Relaxed structures from a DFT study of a Ge vacancy near the interface of HfO2/SiO2 on Si0.75Ge0.25(001) strained to Si

They can include metastable forms and reference structures, such as a clean host or a free molecule. Learned potentials proposed many of the starting structures, and made any amorphous part.

A periodic cell (Ge21H4Hf33O130Si100), relaxed in r2SCAN:
288
Lattice="10.8885 0 0 0 10.8885 0 1.0626 -0.3853 38.1647" pbc="T T T"
O 2.958 2.795 0.109
O 8.318 8.167 0.116
Si 9.51 9.273 0.199
Si 4.114 3.961 0.264
Si 3.975 9.408 0.251
Si 2.012 6.931 0.389
Si 7.166 7.051 0.368
Si 7.592 1.836 0.5
Si 1.599 2.016 0.507
Si 9.255 3.604 0.601
Ge 2.729 0.096 1.529
Si 0.249 8.1 1.489
Si 8.597 0.084 1.629
Si 5.736 2.793 1.585
Ge 5.58 8.28 1.6
Ge 8.23 5.42 1.685
Si 3.044 5.372 1.825
Ge 0.195 3.152 2.188
Si 4.319 1.361 2.832
Si 9.797 6.736 2.886
Ge 7.066 9.646 2.917
Si 4.359 6.833 3.032
Si 1.495 9.505 2.962
Si 6.921 4.094 3.136
Si 9.822 1.357 3.154
Si 0.19 5.128 4.057
Ge 2.985 2.822 4.2
Si 5.585 0.007 4.339
Si 2.894 8.142 4.309
Ge 8.429 8.144 4.315
Si 0.256 -0.039 4.445
Si 8.313 2.67 4.411
Si 5.667 5.517 4.468
Si 1.522 6.623 5.495
Si 6.946 1.318 5.713
Si 1.606 1.422 5.687
Si 4.27 4.133 5.707
Si 9.721 4.051 5.701
Si 4.251 9.503 5.713
Si 9.752 9.502 5.732
Si 7.057 6.838 5.79
Ge 11.075 8.003 7
Si 2.959 0.045 7.077
Ge 8.347 -0.036 7.1
Si 0.202 2.711 7.095
Ge 5.59 2.683 7.084
Ge 2.874 5.452 7.082
Si 8.417 5.45 7.106
Si 5.643 8.179 7.123
Ge 1.549 9.496 8.395
Si 4.267 1.349 8.535
Si 9.73 1.343 8.467
Si 1.53 4.077 8.493
Ge 6.988 4.098 8.468
Si 4.289 6.794 8.476
Si 9.725 6.767 8.537
Si 6.991 9.512 8.524
Si 11.026 -0.066 9.817
Si 5.673 0.009 9.89
Ge 8.346 2.674 9.892
Si 2.924 2.765 9.857
Si 5.611 5.438 9.879
Si 11.086 5.42 9.902
Ge 2.945 8.161 9.884
Si 8.353 8.15 9.889
Si 1.532 1.339 11.064
Si 9.687 4.086 11.238
Si 6.969 6.793 11.232
Si 4.352 9.536 11.238
Si 6.988 1.324 11.349
Si 4.294 4.086 11.308
Si 1.55 6.787 11.273
Si 9.685 9.512 11.297
Ge 2.937 0.076 12.469
Ge 11.036 2.609 12.49
Si 11.081 8.151 12.638
Si 8.324 -0.053 12.747
Si 5.645 2.708 12.721
Ge 8.314 5.443 12.656
Si 2.963 5.51 12.657
Ge 5.664 8.154 12.7
Ge 1.544 4.035 13.829
Si 1.625 9.566 13.842
Si 4.268 1.308 14.036
Si 9.746 1.288 14.031
Si 9.727 6.82 14.04
Si 6.964 4.073 14.133
Si 4.219 6.881 14.156
Ge 7.021 9.489 14.3
Si 2.622 2.481 15.202
Si 10.901 5.174 15.188
Si 0.526 0.149 15.268
Si 8.689 2.934 15.299
Si 3.239 8.748 15.325
Si 5.824 5.731 15.428
Si 5.042 10.391 15.354
Si 8.245 7.807 15.602
O 1.551 1.35 15.702
O 9.799 4.069 15.763
O 7.052 6.725 15.854
H 0.784 5.778 16.296
O 8.165 2.169 16.647
O 3.035 3.278 16.555
O 11.173 10.229 16.682
H 5.288 -0.066 16.761
O 2.464 8.646 16.803
O 5.115 5.39 16.858
O 8.884 8.046 17.104
Si 1.262 9.354 17.662
O 6.465 3.526 18.034
Si 7.853 2.695 18.149
Si 2.577 3.36 18.106
O 1.057 3.964 18.227
O 10.026 5.895 18.156
Si 5.309 4.631 18.266
Si 9.775 7.484 18.352
O 11.207 8.238 18.358
O 9.217 3.453 18.634
O 2.656 1.885 18.739
O 3.818 4.195 18.769
Si 10.491 4.474 18.806
O 1.938 10.256 18.826
O 7.453 1.484 19.12
O 5.938 5.547 19.448
Si 2.041 0.742 19.685
O 9.006 7.735 19.789
O 11.428 1.256 20.059
O 6.642 10.073 20.157
Si 7.511 0.547 20.425
O 10.707 4.711 20.38
O 9.103 0.247 20.631
O 2.902 0.564 21.038
Si 6.373 5.178 20.969
Si 10.371 1.023 21.235
O 7.818 4.522 21.246
Si 9.19 7.984 21.388
Hf 5.983 8.797 21.489
O 5.27 4.152 21.609
O 6.368 6.652 21.67
O 7.046 1.223 21.81
O 3.24 5.754 21.845
O 10.359 8.944 21.759
Hf 9.706 4.457 21.999
O 10.017 2.411 22.075
O 4.132 8.228 22.054
O 9.309 6.572 22.241
O 7.847 8.562 22.215
O 2.84 3.138 22.34
O 1.537 7.69 22.335
Si 3.878 4.361 22.372
O 11.026 0.274 22.518
Si 3.003 7.181 22.551
O 5.38 10.275 22.753
Hf 3.13 1.03 22.95
O 11.277 4.805 23.321
Hf 0.68 9.229 23.304
Hf 7.568 6.631 23.5
O 2.572 9.955 23.465
Hf 6.562 0.853 23.705
O 4.881 1.951 23.757
O 1.579 1.81 23.908
O 3.829 4.595 24.03
O 6.457 5.007 24.005
Hf 10.422 1.536 24.14
O 8.846 4.859 24.122
O 8.395 1.978 24.184
O 3.336 7.206 24.226
O 5.869 7.613 24.21
Hf 4.426 9.196 24.31
Hf 1.832 3.825 24.354
O 11.444 7.827 24.841
Hf 10.413 6.028 24.91
O 10.627 10.604 24.924
O 8.708 7.442 24.963
O 6.21 10.15 25.067
O 3.705 0.33 25.244
Hf 7.488 3.605 25.198
Hf 5.028 5.923 25.169
O 10.988 3.065 25.443
O 1.364 5.478 25.64
O 6.563 1.675 25.719
Hf 4.523 2.196 25.899
O 2.7 3.01 26.082
O 5.57 4.01 26.119
Hf 2.142 7.314 26.19
O 3.702 8.769 26.209
O 6.678 6.278 26.517
O 3.742 6.021 26.688
O 8.591 9.763 26.704
O 9.775 5.994 26.787
Hf 6.813 -0.241 26.932
O 1.446 0.774 27.05
Hf 8.286 7.581 26.966
Hf 10.51 10.416 26.981
O 7.977 3.758 27.09
O 1.273 9.121 27.052
Hf 3.013 10.471 27.094
O 9.911 1.447 27.226
Hf 0.927 2.714 27.346
O 4.67 0.902 27.541
O 6.462 8.841 27.751
Hf 6.494 4.919 28.089
O 1.925 6.899 28.246
O 9.969 7.948 28.194
O 7.242 1.13 28.379
O 10.374 3.911 28.385
O 2.225 3.796 28.506
Hf 8.856 2.494 28.562
O 4.887 3.681 28.666
Hf 3.371 5.476 28.679
O 8.02 6.169 28.732
Hf 9.953 5.859 28.933
O 5.208 6.41 29.035
O 2.781 9.711 29.052
O 10.616 10.333 29.07
Hf 0.837 8.518 29.157
Hf 5.57 1.864 29.408
O 0.924 1.87 29.558
O 7.285 3.469 29.589
Hf 5.725 8.362 29.585
O 5.366 10.51 29.878
O 3.694 1.509 30.109
O 11.062 6.956 30.297
Hf 2.348 2.994 30.396
O 9.27 1.884 30.455
O 7.358 8.232 30.538
O 2.878 5.139 30.564
Hf 3.548 10.369 30.746
Hf 10.896 0.499 30.782
O 9.54 4.677 30.92
O 4.382 8.498 31.111
O 0.971 9.377 31.066
O 5.843 2.488 31.437
Hf 7.922 3.253 31.574
O 1.916 0.866 31.87
O 1.053 3.705 31.853
Si 10.574 4.524 32.145
Si 7.702 8.431 32.105
O 3.512 3.408 32.246
O 7.046 4.943 32.207
Hf 11.169 7.886 32.318
O 9.173 7.886 32.361
O 9.873 0.089 32.465
O 2.393 7.232 32.473
O 7.447 9.975 32.489
Si 4.824 2.61 32.715
Hf 2.519 5.203 32.653
O 7.817 1.727 32.818
O 11.23 5.838 32.805
O 6.499 7.608 32.923
O 3.197 9.855 32.956
Si 8.4 0.259 33.107
O 4.235 1.144 33.117
O 4.719 5.962 33.118
O 9.749 3.621 33.249
Si 6.37 5.953 33.238
Hf 4.046 7.971 33.186
Si 2.727 0.493 33.259
O 5.437 3.337 34.041
O 11.235 8.726 34.109
O 1.956 0.795 34.623
O 2.44 5.184 34.613
O 7.217 5.84 34.626
O 8.25 0.079 34.729
Si 9.983 3.461 34.909
O 3.442 7.574 35.048
O 11.509 2.922 35.246
O 8.795 2.526 35.437
O 9.287 7.482 35.384
O 9.645 4.932 35.473
Si 10.79 8.137 35.535
O 3.497 2.583 35.561
Si 5.127 2.835 35.582
Si 8.496 6.085 35.605
Si 7.814 1.261 35.742
O 6.205 1.597 35.717
Si 1.957 2.034 35.7
Si 2.455 6.412 35.665
O 11.842 6.973 35.926
O 5.484 3.853 36.804
O 10.845 9.222 36.773
O 2.84 5.786 37.124
O 7.827 6.054 37.081
O 8.179 0.793 37.234
O 1.799 1.528 37.244
H 5.617 9.559 37.155
H 10.893 3.635 37.469
O 4.021 7.798 38.067

A periodic cell (Ge21H4Hf33O130Si100, charge +1, net moment 1 μB), relaxed in r2SCAN:
288
Lattice="10.8885 0 0 0 10.8885 0 1.0626 -0.3853 38.1647" pbc="T T T"
O 2.981 2.817 0.137
O 8.307 8.192 0.139
Si 4.18 3.927 0.212
Si 9.515 9.282 0.182
Si 4.001 9.491 0.232
Si 2.042 7.08 0.26
Si 7.17 7.058 0.356
Si 7.632 1.845 0.494
Si 1.624 2.022 0.497
Si 9.296 3.638 0.614
Ge 2.743 0.118 1.549
Si 0.261 8.107 1.476
Si 8.633 0.099 1.634
Si 5.766 2.791 1.596
Si 3.237 5.596 1.569
Ge 5.568 8.285 1.584
Ge 8.24 5.436 1.69
Ge 0.254 3.166 2.199
Si 4.323 1.37 2.85
Si 9.81 6.743 2.889
Ge 7.073 9.652 2.911
Si 1.503 9.506 2.956
Si 6.944 4.096 3.142
Si 4.391 6.856 3.098
Si 9.861 1.376 3.178
Si 0.175 5.14 4.103
Si 2.885 8.149 4.33
Ge 8.42 8.129 4.319
Si 5.597 0.003 4.353
Ge 2.97 2.662 4.35
Si 8.327 2.664 4.423
Si 5.666 5.475 4.492
Si 0.25 10.815 4.461
Si 1.531 6.62 5.521
Si 6.956 1.31 5.724
Si 9.727 4.029 5.732
Si 4.245 4.106 5.727
Si 4.262 9.493 5.73
Si 9.737 9.479 5.744
Si 1.585 1.326 5.778
Si 7.057 6.811 5.801
Ge 11.066 7.986 7.018
Ge 8.347 -0.051 7.119
Si 2.97 -0.016 7.141
Si 0.199 2.686 7.134
Ge 5.59 2.658 7.106
Ge 2.871 5.433 7.11
Si 8.417 5.43 7.126
Si 5.651 8.157 7.135
Ge 1.543 9.454 8.435
Si 9.723 1.322 8.494
Si 1.529 4.057 8.518
Ge 6.984 4.08 8.485
Si 4.292 6.778 8.492
Si 6.991 9.493 8.539
Si 4.271 1.328 8.561
Si 9.721 6.747 8.554
Si 11.023 -0.09 9.84
Si 5.678 -0.014 9.912
Si 2.927 2.746 9.879
Ge 8.339 2.652 9.915
Si 5.612 5.42 9.898
Si 11.083 5.401 9.921
Ge 2.946 8.126 9.914
Si 8.352 8.132 9.905
Si 1.532 1.318 11.079
Si 6.968 6.777 11.248
Si 4.296 4.067 11.327
Si 9.681 4.07 11.254
Si 1.548 6.761 11.296
Si 4.349 9.516 11.254
Si 9.682 9.49 11.316
Si 6.986 1.302 11.372
Ge 2.937 0.057 12.487
Ge 11.032 2.588 12.501
Si 5.645 2.69 12.741
Ge 8.311 5.426 12.674
Si 2.962 5.488 12.675
Ge 5.664 8.136 12.716
Si 11.081 8.131 12.654
Si 8.323 -0.075 12.766
Ge 1.541 4.013 13.837
Si 1.625 9.547 13.855
Si 9.746 1.268 14.042
Si 4.268 1.288 14.051
Si 6.963 4.055 14.149
Si 9.728 6.802 14.052
Si 4.216 6.865 14.166
Ge 7.018 9.471 14.315
Si 2.621 2.464 15.213
Si 10.904 5.157 15.2
Si 0.526 0.129 15.283
Si 8.691 2.915 15.31
Si 3.238 8.73 15.34
Si 5.82 5.717 15.44
Si 5.042 10.374 15.371
Si 8.246 7.789 15.614
O 1.55 1.331 15.706
O 9.802 4.05 15.761
O 7.054 6.706 15.851
H 0.797 5.762 16.298
O 8.167 2.146 16.65
O 3.035 3.274 16.552
O 11.172 10.206 16.688
H 5.293 -0.082 16.775
O 2.461 8.625 16.809
O 5.097 5.389 16.86
O 8.888 8.036 17.104
Si 1.261 9.335 17.676
O 6.471 3.532 17.999
Si 7.849 2.689 18.149
Si 2.578 3.347 18.109
O 10.024 5.878 18.137
O 1.057 3.95 18.218
Si 5.308 4.623 18.266
Si 9.775 7.465 18.355
O 11.208 8.215 18.361
O 9.218 3.44 18.627
O 2.662 1.866 18.719
O 3.82 4.179 18.769
Si 10.492 4.462 18.802
O 1.941 10.241 18.827
O 7.426 1.488 19.117
O 5.942 5.54 19.438
Si 2.047 0.733 19.682
O 8.999 7.715 19.782
O 11.436 1.255 20.045
O 6.647 10.064 20.141
Si 7.512 0.539 20.413
O 10.711 4.712 20.37
O 9.109 0.25 20.593
O 2.912 0.558 21.029
Si 6.378 5.175 20.962
Si 10.371 1.021 21.216
O 7.823 4.519 21.231
Si 9.192 7.98 21.379
Hf 5.986 8.795 21.48
O 5.275 4.147 21.596
O 6.373 6.651 21.657
O 10.366 8.942 21.729
O 7.059 1.211 21.801
O 3.246 5.749 21.828
Hf 9.707 4.454 21.991
O 4.135 8.225 22.037
O 10.018 2.408 22.055
O 9.315 6.57 22.234
O 7.852 8.561 22.205
O 2.844 3.134 22.326
O 1.54 7.686 22.315
Si 3.882 4.357 22.358
O 11.02 0.269 22.5
Si 3.005 7.178 22.533
O 5.379 10.276 22.737
Hf 3.136 1.028 22.944
O 11.281 4.805 23.304
Hf 0.682 9.225 23.282
O 2.571 9.951 23.45
Hf 7.572 6.631 23.489
Hf 6.566 0.85 23.694
O 4.889 1.954 23.742
O 1.578 1.807 23.89
O 3.832 4.592 24.016
O 6.461 5.005 23.988
Hf 10.424 1.534 24.121
O 8.85 4.857 24.108
O 8.397 1.98 24.169
O 3.338 7.203 24.208
O 5.871 7.613 24.192
Hf 1.835 3.823 24.335
Hf 4.427 9.193 24.291
O 11.446 7.825 24.821
Hf 10.418 6.026 24.894
O 8.714 7.443 24.948
O 10.628 10.602 24.904
Hf 5.031 5.923 25.15
O 6.21 10.148 25.051
O 3.705 0.334 25.22
Hf 7.492 3.604 25.182
O 10.989 3.067 25.423
O 1.368 5.477 25.624
O 6.568 1.673 25.707
Hf 4.527 2.201 25.879
O 2.701 3.009 26.063
O 5.574 4.011 26.105
Hf 2.143 7.316 26.167
O 3.703 8.77 26.19
O 6.683 6.277 26.499
O 3.745 6.024 26.669
O 8.593 9.765 26.685
O 9.777 5.992 26.771
Hf 6.817 -0.24 26.913
Hf 8.289 7.584 26.946
O 1.445 0.777 27.03
O 1.273 9.123 27.029
Hf 10.512 10.418 26.958
O 7.98 3.758 27.076
Hf 3.013 10.476 27.066
O 9.912 1.45 27.206
Hf 0.927 2.717 27.32
O 4.668 0.906 27.522
O 6.47 8.837 27.728
Hf 6.497 4.921 28.071
O 1.924 6.899 28.226
O 9.972 7.948 28.174
O 7.245 1.129 28.363
O 10.377 3.911 28.373
Hf 8.858 2.494 28.541
O 2.227 3.797 28.485
O 4.888 3.682 28.65
Hf 3.374 5.478 28.65
O 8.022 6.17 28.719
Hf 9.955 5.862 28.91
O 5.21 6.412 29.016
O 2.779 9.713 29.025
Hf 0.841 8.521 29.131
O 10.617 10.333 29.051
Hf 5.573 1.863 29.381
O 0.927 1.87 29.542
O 7.287 3.467 29.574
Hf 5.735 8.364 29.558
O 5.364 10.506 29.852
O 3.699 1.508 30.096
O 11.059 6.963 30.281
O 9.269 1.881 30.441
Hf 2.353 2.995 30.369
O 2.882 5.143 30.539
O 7.365 8.252 30.523
Hf 3.544 10.37 30.714
Hf 10.898 0.5 30.758
O 9.54 4.669 30.916
O 0.983 9.382 31.043
O 4.382 8.498 31.08
O 5.857 2.471 31.42
Hf 7.927 3.246 31.551
O 1.064 3.713 31.833
O 1.918 0.873 31.858
Si 10.583 4.526 32.132
Si 7.708 8.438 32.09
O 3.527 3.414 32.221
O 7.056 4.935 32.203
Hf 11.172 7.89 32.284
O 9.884 0.084 32.447
O 2.397 7.236 32.437
O 9.176 7.888 32.351
O 7.452 9.978 32.498
Hf 2.526 5.209 32.61
Si 4.832 2.607 32.686
O 7.837 1.733 32.825
O 11.235 5.846 32.787
O 6.503 7.607 32.902
O 3.206 9.861 32.932
Si 8.417 0.261 33.097
O 4.237 1.155 33.121
O 4.725 5.962 33.101
Hf 4.059 7.978 33.13
Si 2.733 0.496 33.239
Si 6.376 5.954 33.219
O 9.779 3.623 33.254
O 5.453 3.331 34.016
O 11.231 8.737 34.087
O 1.97 0.803 34.614
O 2.435 5.183 34.579
O 7.218 5.845 34.618
O 8.294 0.081 34.728
Si 10.005 3.474 34.903
O 3.429 7.602 34.994
O 11.529 2.934 35.268
O 8.823 2.537 35.45
O 9.28 7.494 35.387
Si 5.154 2.815 35.542
O 9.654 4.94 35.477
Si 10.786 8.146 35.505
O 3.525 2.577 35.575
Si 8.499 6.09 35.587
Si 2.449 6.437 35.59
Si 7.848 1.265 35.727
O 6.234 1.584 35.704
Si 1.978 2.038 35.687
O 11.836 6.98 35.9
O 5.529 3.83 36.774
O 10.846 9.222 36.763
O 2.872 5.851 37.06
O 7.835 6.058 37.076
O 8.207 0.812 37.236
O 1.827 1.533 37.245
H 5.733 9.693 37.209
H 10.95 3.672 37.492
O 3.978 7.986 37.923

A periodic cell (Ge21H4Hf33O130Si100, charge +2), relaxed in r2SCAN:
288
Lattice="10.8885 0 0 0 10.8885 0 1.0626 -0.3853 38.1647" pbc="T T T"
O 2.979 2.764 0.142
Si 4.155 3.894 0.229
O 8.308 8.186 0.157
Si 9.517 9.273 0.176
Si 3.971 9.417 0.232
Si 2.002 6.934 0.35
Si 7.166 7.054 0.349
Si 7.628 1.838 0.465
Si 1.6 2.002 0.489
Si 9.271 3.638 0.568
Ge 2.734 0.094 1.529
Si 0.246 8.09 1.495
Si 8.621 0.094 1.627
Si 5.776 2.771 1.586
Ge 5.577 8.288 1.584
Ge 8.228 5.425 1.678
Si 3.144 5.399 1.756
Ge 0.202 3.182 2.161
Si 4.331 1.357 2.821
Si 9.783 6.743 2.886
Ge 7.071 9.655 2.91
Si 1.497 9.501 2.951
Si 6.933 4.095 3.131
Si 4.378 6.841 3.06
Si 9.841 1.383 3.156
Si 0.155 5.133 4.07
Ge 2.994 2.847 4.164
Si 5.59 0.01 4.337
Si 2.888 8.148 4.325
Ge 8.428 8.153 4.314
Si 0.266 -0.033 4.447
Si 8.32 2.675 4.422
Si 5.681 5.51 4.483
Si 1.523 6.616 5.492
Si 6.95 1.315 5.71
Si 1.613 1.439 5.671
Si 4.273 4.128 5.701
Si 9.714 4.051 5.719
Si 4.256 9.51 5.714
Si 9.755 9.509 5.727
Si 7.062 6.845 5.791
Ge 11.081 8.003 7.003
Ge 8.35 -0.035 7.111
Si 2.957 0.056 7.074
Si 0.209 2.715 7.1
Ge 5.592 2.685 7.092
Ge 2.875 5.439 7.089
Si 8.417 5.456 7.118
Si 5.647 8.183 7.126
Ge 1.55 9.501 8.39
Si 4.268 1.349 8.535
Si 9.734 1.346 8.463
Si 1.531 4.074 8.501
Ge 6.988 4.1 8.467
Si 4.29 6.794 8.464
Si 9.727 6.771 8.537
Si 6.992 9.51 8.53
Si 11.027 -0.067 9.831
Si 5.675 0.012 9.897
Ge 8.349 2.675 9.911
Si 2.928 2.762 9.869
Si 5.608 5.438 9.894
Si 11.09 5.424 9.91
Si 8.355 8.149 9.898
Ge 2.944 8.157 9.89
Si 1.531 1.339 11.068
Si 9.687 4.095 11.24
Si 6.967 6.794 11.234
Si 4.351 9.533 11.232
Si 4.292 4.086 11.316
Si 1.55 6.79 11.276
Si 9.682 9.511 11.302
Si 6.986 1.323 11.357
Ge 2.932 0.07 12.496
Ge 11.041 2.608 12.518
Si 11.078 8.15 12.649
Si 5.646 2.712 12.736
Ge 8.306 5.439 12.688
Si 2.961 5.514 12.668
Ge 5.664 8.157 12.723
Si 8.322 -0.056 12.758
Ge 1.541 4.049 13.836
Si 1.619 9.558 13.851
Si 4.267 1.31 14.043
Si 9.742 1.282 14.034
Si 9.728 6.819 14.047
Si 6.958 4.068 14.152
Si 4.21 6.888 14.161
Ge 7.019 9.494 14.311
Si 2.616 2.49 15.226
Si 10.904 5.178 15.221
Si 0.522 0.142 15.294
Si 8.688 2.922 15.332
Si 3.231 8.752 15.351
Si 5.044 10.404 15.377
Si 5.813 5.734 15.458
Si 8.251 7.805 15.631
O 1.54 1.354 15.684
O 9.801 4.062 15.749
O 7.051 6.727 15.831
H 0.791 5.785 16.319
O 3.025 3.291 16.561
O 8.169 2.147 16.659
O 11.176 10.218 16.689
H 5.306 -0.051 16.778
O 2.457 8.641 16.81
O 5.091 5.416 16.871
O 8.888 8.042 17.111
Si 1.259 9.347 17.695
O 6.472 3.55 17.965
Si 2.57 3.358 18.128
O 10.022 5.885 18.136
Si 7.84 2.699 18.165
O 1.051 3.965 18.221
Si 5.31 4.634 18.279
Si 9.773 7.469 18.377
O 11.205 8.222 18.359
O 9.215 3.45 18.62
O 2.653 1.872 18.72
O 3.821 4.187 18.77
Si 10.486 4.472 18.822
O 1.942 10.256 18.831
O 7.398 1.51 19.133
O 5.951 5.539 19.447
Si 2.048 0.745 19.703
O 8.993 7.721 19.79
O 11.436 1.261 20.059
O 6.639 10.072 20.148
Si 7.503 0.545 20.427
O 10.705 4.722 20.382
O 9.105 0.267 20.576
O 2.919 0.564 21.038
Si 6.381 5.18 20.979
Si 10.362 1.027 21.227
O 7.825 4.517 21.232
Si 9.188 7.987 21.394
Hf 5.981 8.806 21.501
O 5.274 4.153 21.604
O 6.379 6.659 21.664
O 10.371 8.944 21.722
O 7.062 1.209 21.82
O 3.243 5.75 21.837
Hf 9.702 4.457 22.015
O 4.132 8.225 22.035
O 10.012 2.415 22.061
O 9.307 6.575 22.241
O 7.853 8.575 22.218
O 2.849 3.133 22.336
O 1.538 7.687 22.323
Si 3.882 4.36 22.372
O 10.999 0.268 22.511
Si 3.004 7.179 22.542
O 5.367 10.285 22.754
Hf 3.142 1.03 22.963
O 11.281 4.807 23.315
Hf 0.678 9.224 23.291
Hf 7.57 6.64 23.507
O 2.565 9.953 23.457
Hf 6.565 0.851 23.717
O 4.89 1.958 23.763
O 1.575 1.806 23.895
O 3.83 4.596 24.027
O 6.46 5.012 23.999
Hf 10.42 1.532 24.137
O 8.848 4.858 24.113
O 8.395 1.982 24.181
O 3.338 7.208 24.216
O 5.868 7.62 24.2
Hf 1.834 3.822 24.348
Hf 4.42 9.197 24.31
O 11.445 7.824 24.83
Hf 10.416 6.026 24.91
O 10.629 10.601 24.918
O 8.714 7.444 24.965
O 6.207 10.147 25.067
O 3.702 0.332 25.232
Hf 7.488 3.606 25.195
Hf 5.028 5.926 25.163
O 10.988 3.066 25.434
O 1.366 5.476 25.636
O 6.567 1.672 25.725
Hf 4.527 2.2 25.901
O 2.699 3.007 26.075
O 5.571 4.012 26.113
Hf 2.14 7.314 26.181
O 3.701 8.769 26.205
O 6.68 6.275 26.51
O 3.743 6.022 26.683
O 8.591 9.76 26.701
O 9.775 5.987 26.784
Hf 6.813 -0.248 26.933
O 1.443 0.774 27.046
Hf 8.285 7.58 26.965
O 1.269 9.119 27.044
Hf 10.509 10.415 26.971
O 7.976 3.754 27.089
Hf 3.01 10.472 27.085
O 9.91 1.447 27.217
Hf 0.923 2.714 27.333
O 4.666 0.898 27.538
O 6.47 8.828 27.748
Hf 6.491 4.916 28.083
O 1.917 6.892 28.239
O 9.968 7.94 28.192
O 7.241 1.121 28.38
O 10.373 3.904 28.386
O 2.224 3.79 28.501
Hf 8.853 2.489 28.553
O 4.884 3.669 28.657
Hf 3.366 5.474 28.665
O 8.019 6.162 28.731
Hf 9.952 5.855 28.923
O 5.204 6.402 29.031
O 2.778 9.701 29.04
Hf 0.837 8.514 29.144
O 10.615 10.328 29.065
Hf 5.567 1.856 29.395
O 0.924 1.864 29.56
O 7.28 3.46 29.587
Hf 5.729 8.353 29.578
O 5.357 10.492 29.866
O 3.696 1.498 30.115
O 11.057 6.956 30.299
Hf 2.35 2.986 30.384
O 9.264 1.875 30.455
O 7.361 8.229 30.537
O 2.876 5.139 30.558
Hf 3.539 10.356 30.731
Hf 10.893 0.494 30.771
O 9.536 4.664 30.926
O 4.382 8.486 31.111
O 0.985 9.373 31.058
O 5.851 2.466 31.437
Hf 7.922 3.241 31.56
O 1.918 0.86 31.875
O 1.06 3.702 31.85
Si 10.579 4.518 32.141
Si 7.703 8.431 32.102
O 3.52 3.406 32.239
O 7.051 4.93 32.213
Hf 11.167 7.879 32.291
O 9.173 7.888 32.375
O 9.879 0.078 32.463
O 2.393 7.228 32.474
O 7.443 9.974 32.492
Hf 2.521 5.2 32.629
Si 4.827 2.602 32.701
O 7.829 1.73 32.84
O 11.23 5.834 32.804
O 6.501 7.603 32.923
O 3.208 9.851 32.963
Si 8.407 0.254 33.097
O 4.234 1.153 33.149
O 4.721 5.955 33.119
Si 6.371 5.949 33.227
Hf 4.053 7.968 33.163
Si 2.732 0.486 33.255
O 9.767 3.615 33.26
O 5.442 3.332 34.035
O 11.251 8.712 34.104
O 1.962 0.791 34.628
O 2.434 5.167 34.606
O 7.216 5.838 34.627
O 8.268 0.068 34.729
Si 9.991 3.461 34.904
O 3.451 7.569 35.052
O 11.514 2.923 35.274
O 9.295 7.479 35.408
O 8.812 2.525 35.464
O 9.648 4.925 35.491
Si 10.804 8.123 35.516
O 3.508 2.575 35.597
Si 5.135 2.818 35.555
Si 8.499 6.08 35.587
Si 2.46 6.406 35.633
Si 7.828 1.255 35.72
O 6.217 1.591 35.729
Si 1.962 2.032 35.687
O 11.854 6.97 35.952
O 5.498 3.832 36.802
O 10.851 9.216 36.769
O 2.849 5.774 37.111
O 7.828 6.054 37.078
H 5.619 9.563 37.142
O 8.187 0.784 37.23
O 1.799 1.525 37.25
H 10.937 3.694 37.462
O 4.013 7.808 38.08
